First-principles data

Crystal & Space group & System & Theory & Remark & Formation energy in the 0 charge state with the Fermi level at the valence band maximum [eV] & Formation energy in the -1 charge state with the Fermi level at the valence band maximum [eV] & Formation energy in the -2 charge state with the Fermi level at the valence band maximum [eV] \\
\hline
lanthanum bismuth oxide (LaBiO$_{4}$) & #15 & native oxygen interstitial ($\mathrm{O_{i}}$), in equilibrium with the phases into which the crystal would decompose & r2SCAN with HSE06 band edges & further charges may be stable & 1.22 & 3.54 & 6.04 \\